- CaTaIr$_{2}$Al (space group I-4m2, tetragonal): DFT-r2SCAN ratio of absorption cross-section to particle volume for a small sphere suspended in water at wavelengths of 400 to 700 nm 15 μm²/μm³, ratio of absorption cross-section to particle volume for a small sphere suspended in water at wavelengths of 700 to 1350 nm 7.2 μm²/μm³
- MgNi$_{3}$Si$_{2}$ (space group P6/mmm, hexagonal): DFT-r2SCAN Drude plasma frequency 5.36 eV, Fermi velocity v$_{F}$ (rms) 5.09 ×10⁵ m/s, resistivity–mean free path product (ρλ) 10.4 ×10⁻¹⁶ Ω m², ħω_p,min 3.71 eV, ω$_{p}$,max 7.66 eV, resistivity–mean free path product along the best axis 5.73 ×10⁻¹⁶ Ω m²
- NaBiSe$_{2}$ (space group R-3m, rhombohedral): r2SCAN+rVV10 d$_{NN}$(Bi–Se) 2.95 Å, d$_{NN}$(Na–Se) 3.01 Å
- HfZr$_{3}$CN$_{3}$ (space group Pm-3m, cubic): DFT-r2SCAN λ$_{dip}$ (reflectance) 440 nm, dip reflectivity R$_{dip}$ 12 %
- SrV$_{3}$O$_{8}$ (space group C2/m, monoclinic): r2SCAN+U 11 component of the elastic stiffness tensor in Voigt notation 78.0 GPa, 12 component of the elastic stiffness tensor in Voigt notation 43.5 GPa, 13 component of the elastic stiffness tensor in Voigt notation 27.4 GPa, 22 component of the elastic stiffness tensor in Voigt notation 175 GPa, 23 component of the elastic stiffness tensor in Voigt notation 62.4 GPa, 33 component of the elastic stiffness tensor in Voigt notation 109 GPa
- HfNb$_{2}$Cr$_{8}$Al (space group R3m, rhombohedral): DFT-r2SCAN avg. Bader charge (Hf) 1.27 e, avg. Bader charge (Nb) 0.75 e, avg. Bader charge (Cr) -0.45 e, avg. Bader charge (Al) 0.80 e
- Zn$_{9}$Ga$_{2}$Al (space group P4/mmm, tetragonal): DFT-r2SCAN ratio of absorption cross-section to particle volume for a small sphere suspended in water at wavelengths of 400 to 700 nm 5.9 μm²/μm³, ratio of absorption cross-section to particle volume for a small sphere suspended in water at wavelengths of 700 to 1350 nm 0.38 μm²/μm³
- Sc$_{6}$Pt$_{5}$ (space group Immm, orthorhombic): DFT-r2SCAN electronic DOS at the Fermi energy 0.54 per eV per atom
- TlCeZnSe$_{3}$ (space group Cmcm, orthorhombic): r2SCAN+rVV10 EFG tensor eigenvalue V$_{zz}$ for Tl -3.70 ×10²¹ V/m², asymmetry parameter of the electric field gradient at Tl 0.60, EFG tensor eigenvalue V$_{zz}$ for Zn -3.73 ×10²¹ V/m², asymmetry parameter of the electric field gradient at Zn 0.15, Zn quadrupolar coupling constant C$_{Q}$ (absolute value) 11.0 MHz, position of the highest-frequency peak in the zinc NQR spectrum 3.29 MHz
- SrCa$_{4}$Ir (space group Immm, orthorhombic): DFT-r2SCAN resistivity × MFP, worst axis 32.2 ×10⁻¹⁶ Ω m²
- NaAgPo (space group P4/nmm, tetragonal): r2SCAN+rVV10 d$_{NN}$(Ag–Po) 2.99 Å, d$_{NN}$(Na–Po) 3.26 Å
- Y$_{3}$Os (space group Pnma, orthorhombic): DFT-r2SCAN unscreened Drude plasma energy 1.99 eV, energy of the lowest plasmon mode 12.72 eV, total solar absorptance of an opaque surface 45 %, light transmittance τ$_{v}$ of a 10 nm layer 23 %, hyperbolic bandwidth 0.00 eV, average interband ε₂ between 800 and 2500 nm 35
- Sc$_{2}$ZrN$_{3}$ (space group P-3m1, trigonal): DFT-r2SCAN intensity reflection coefficient at 450 nm 20 %, intensity reflection coefficient at 550 nm 4 %, intensity reflection coefficient at 633 nm 43 %, intensity reflection coefficient at 650 nm 56 %
- AgBiFe2O6(O2) (space group P1): r2SCAN+U shortest O–O distance 1.29 Å, d$_{NN}$(Fe–O) 1.82 Å, d$_{NN}$(Ag–O) 2.02 Å, d$_{NN}$(Bi–O) 2.17 Å
- Rb$_{3}$Cr$_{2}$SnBr$_{9}$ (space group P-3m1, trigonal): r2SCAN+U+rVV10 average volume per atom 31.6 Å³/atom
- Cs3AgPo (space group P63/m): r2SCAN+rVV10 Drude plasma frequency 1.38 eV, Fermi velocity v$_{F}$ (rms) 3.58 ×10⁵ m/s, resistivity–mean free path product (ρλ) 106 ×10⁻¹⁶ Ω m², ħω_p,min 0.68 eV, ω$_{p}$,max 2.18 eV, resistivity–mean free path product along the best axis 46.7 ×10⁻¹⁶ Ω m²
- Au$_{2}$PtAl (space group P4mm, tetragonal): DFT-r2SCAN average volume per atom 16.0 Å³/atom
- PdC$_{10}$N$_{2}$H$_{8}$I$_{2}$Cl$_{2}$ (space group P-1, triclinic): r2SCAN+rVV10 N 2p electron count per atom (filled states) 3.4, normalized first moment of the occupied N 2p projected density of states about the VBM -5.61 eV, H 1s electron count per atom (filled states) 0.7, normalized first moment of the occupied H 1s projected density of states about the VBM -6.62 eV, Pd 4d electron count per atom (filled states) 8.7, normalized first moment of the occupied Pd 4d projected density of states about the VBM -1.75 eV
- Ni12ZnB5 (space group Immm): DFT-r2SCAN (remark: metallic, and in good metals electrons carry most of the heat) ratio of bulk modulus to shear modulus 2.29, longitudinal sound velocity 6.69 km/s, transverse wave speed c$_{T}$ 3.51 km/s, mean acoustic wave velocity 3.93 km/s, Debye temperature θ$_{D}$ 560 K, minimum phonon thermal conductivity 1.7 W/(m·K)
- CaMgPd$_{2}$Al$_{2}$ (space group P-3m1, trigonal): DFT-r2SCAN real part of the dielectric constant at a wavelength of 633 nm -14, ε$_{2}$ at 633 nm 12
- Cs$_{2}$Mo$_{2}$O$_{7}$ (space group C2/m, monoclinic): r2SCAN+rVV10 calculated band gap 4.08 eV
- RbHgRu$_{2}$O$_{8}$ (space group C2/m, monoclinic): DFT-r2SCAN energy above hull (E$_{hull}$) 83 meV atom⁻¹, cohesion energy 3.97 eV atom⁻¹, ρ 5.24 g cm⁻³, ΔE$_{f}$ with SOC -0.920 eV atom⁻¹
- La$_{2}$PdGe$_{3}$ (space group Pmm2, orthorhombic): DFT-r2SCAN Ge 4s electron count per atom (filled states) 1.3, centre of gravity of the occupied Ge 4s states with respect to the Fermi energy -8.78 eV, Ge 4p electron count per atom (filled states) 2.8, centre of gravity of the occupied Ge 4p states with respect to the Fermi energy -2.83 eV
- Sr$_{3}$Cu$_{2}$Ga$_{4}$ (space group C2/m, monoclinic): DFT-r2SCAN ratio of absorption cross-section to particle volume for a small sphere suspended in water at wavelengths of 400 to 700 nm 23 μm²/μm³, ratio of absorption cross-section to particle volume for a small sphere suspended in water at wavelengths of 700 to 1350 nm 5.6 μm²/μm³
- CrNiPt6 (space group P4/mmm): DFT-r2SCAN avg. Bader charge (Cr) 1.21 e, avg. Bader charge (Ni) 0.53 e, avg. Bader charge (Pt) -0.29 e
- SrMg$_{2}$In$_{6}$ (space group Immm, orthorhombic): DFT-r2SCAN 11 component of the elastic stiffness tensor in Voigt notation 54.5 GPa, 12 component of the elastic stiffness tensor in Voigt notation 26.5 GPa, 13 component of the elastic stiffness tensor in Voigt notation 29.3 GPa, 22 component of the elastic stiffness tensor in Voigt notation 76.1 GPa, 23 component of the elastic stiffness tensor in Voigt notation 20.6 GPa, 33 component of the elastic stiffness tensor in Voigt notation 95.6 GPa
- Ni6Ge2H (space group Fm-3m): DFT-r2SCAN imaginary part of the interband dielectric function at 0.5 eV 8.7, imaginary part of the interband dielectric function at 0.75 eV 21, imaginary part of the interband dielectric function at 1 eV 39, imaginary part of the interband dielectric function at 1.25 eV 74, imaginary part of the interband dielectric function at 1.5 eV 51, imaginary part of the interband dielectric function at 2 eV 22
- ordered CdTe$_{0.8}$Se$_{0.2}$ (space group P3m1, trigonal): r2SCAN+rVV10 ratio of bulk modulus to shear modulus 3.35, longitudinal sound velocity 3.28 km/s, transverse wave speed c$_{T}$ 1.51 km/s, mean acoustic wave velocity 1.71 km/s, Debye temperature θ$_{D}$ 158 K, minimum phonon thermal conductivity 0.34 W/(m·K)
- NbVPd4 (space group Pmmm): DFT-r2SCAN shear modulus of elasticity 76.8 GPa, E 203 GPa, Poisson coefficient 0.32, ρ 10.5 g cm⁻³, hydrostatic bulk modulus 191 GPa, universal anisotropy index A^U 1.1
- Y2Ti2SiO9 (space group C2/m): r2SCAN shifted to the HSE06 gap static index of refraction (electronic only) 2.04, electronic contribution to the dielectric constant 4.17, n at 589 nm 2.09, long-wavelength birefringence 0.095, optical anisotropy Δn (589 nm) 0.105, Abbe's number 30
- C$_{10}$H$_{18}$N$_{2}$O$_{7}$ (space group Pc, monoclinic): r2SCAN+rVV10 C 2p electron count per atom (filled states) 2.5, normalized first moment of the occupied C 2p projected density of states about the VBM -5.25 eV, H 1s electron count per atom (filled states) 0.6, normalized first moment of the occupied H 1s projected density of states about the VBM -5.36 eV, O 2p electron count per atom (filled states) 4.7, normalized first moment of the occupied O 2p projected density of states about the VBM -2.82 eV
- Th2TiN4 (space group Cmce): DFT-r2SCAN Th 6d electron count per atom (filled states) 1.6, normalized first moment of the occupied Th 6d projected density of states about the VBM -3.16 eV, Th 5f electron count per atom (filled states) 0.6, normalized first moment of the occupied Th 5f projected density of states about the VBM -2.06 eV, Ti 3d electron count per atom (filled states) 2.1, normalized first moment of the occupied Ti 3d projected density of states about the VBM -3.41 eV